Calculated properties

PaC₂(001) slab [I4/mmm, No. 139], 12.2 Å thick film
functional: DFT-PBEsol
surface energy: 1.75 J m-2

AgAl₃(010) slab [C2/m, No. 12], 5.9 Å thick film
functional: PW91
remark: doubtful: it includes the strain energy of another functional's geometry
surface energy: 0.83 J m-2

ordered In₀.₅Al₀.₅P₀.₅As₀.₅(112̄0) slab [R3m, No. 160], 8.1 Å thick film
functional: PBE+D3(BJ)
remark: doubtful: it includes the strain energy of another functional's geometry
surface energy: 0.87 J m-2

SnSi₂(110) slab [I4/mmm, No. 139], 9.4 Å thick film
functional: vdW-DF-cx
surface energy: 0.80 J m-2

rock-salt YN(110) slab [Fm3̄m, No. 225], 3.5 Å thick film
functional: DFT-PBE
surface energy: 1.58 J m-2

chalcopyrite CdSiAs₂(110) slab, 8.5 Å thick film
functional: DFT-PBE
surface energy: 0.50 J m-2

bct Sn(110) slab [I4/mmm, No. 139], 5.0 Å thick film
functional: PET-MAD-S 1.6 (machine-learned potential)
surface energy: 0.23 J m-2
experiment: Sn (I41/amd): mean surface energy 0.685 J/m² (at the melting point)

ordered Ge₀.₅Si₀.₅O₂(100) slab [P4̄2₁m, No. 113], 8.6 Å thick film
functional: DFT (LDA)
surface energy: 1.49 J m-2

Pt₂Al₃(101̄0) slab [P3̄m1, No. 164], 7.3 Å thick film
functional: DFT-PBEsol
remark: doubtful: it includes the strain energy of another functional's geometry
surface energy: 2.07 J m-2

Cr₃Te(110) slab [Fm3̄m, No. 225], 8.3 Å thick film
functional: WC
remark: doubtful: it includes the strain energy of another functional's geometry
surface energy: 1.10 J m-2

NaCl-type ScS(110) slab, 7.3 Å thick film
functional: DFT (LDA)
remark: doubtful: it includes the strain energy of another functional's geometry
surface energy: 1.29 J m-2

HfNbC2 [R-3m], (10-10) surface, 3.7 Å film
functional: PET-OMAD-S (machine-learned potential)
surface energy: 3.00 J m-2

rutile TiO₂(001) slab, 7.3 Å thick film
functional: DFT-PBEsol
remark: doubtful: it includes the strain energy of another functional's geometry
surface energy: 1.79 J m-2
experiment: TiO2 (rutile, P42/mnm): mean surface energy 2.2 J/m² (calorimetry)

Bi₂Se(101̄0) slab [P3̄m1, No. 164], 3.6 Å thick film
functional: DFT-PBEsol
surface energy: 0.40 J m-2

BaTa2O6 [Pbam], (100) surface, 12.2 Å film
functional: DFT-PBEsol
surface energy: 0.81 J m-2

Hg₂In(100) slab [I4/mmm, No. 139], 9.2 Å thick film
functional: PET-OMat-S (machine-learned potential)
surface energy: 0.25 J m-2

stishovite (SiO2) [P42/mnm], (001) surface, 12.1 Å film
functional: PBE+D3(BJ)
remark: doubtful: it includes the strain energy of another functional's geometry
surface energy: 3.05 J m-2
experiment: SiO2 (phase not stated): mean surface energy 0.2577 J/m² (powder, filler surface in air, sum of dispersion and polar components, gravimetric wetting measurement)

ordered In₀.₅Ga₀.₅Sb(100) slab [Pmn2₁, No. 31], 4.4 Å thick film
functional: MACE-MPA-0+D3(BJ) (machine-learned potential)
surface energy: 0.52 J m-2

ordered Ga₀.₅Al₀.₅As(100) slab [Pmn2₁, No. 31], 8.1 Å thick film
functional: DFT-r2SCAN
surface energy: 0.78 J m-2

SiC₂(101̄1) slab [P3̄m1, No. 164], 11.9 Å thick film
functional: MEAM (force field)
surface energy: 3.04 J m-2

BeTa₂(101) slab [I4/mcm, No. 140], 7.5 Å thick film
functional: PET-OMAD-S (machine-learned potential)
surface energy: 3.00 J m-2

hexagonal NbSi₂(0001) slab, 4.4 Å thick film
functional: PET-OMat-S (machine-learned potential)
remark: doubtful
surface energy: 1.89 J m-2

hexagonal La₂O₃(101̄1) slab, 8.9 Å thick film
functional: DFT-PBEsol
surface energy: 1.15 J m-2

LiZn(110) slab [Pm3̄m, No. 221], 4.3 Å thick film
functional: SevenNet-l3i5 (machine-learned potential)
surface energy: 0.40 J m-2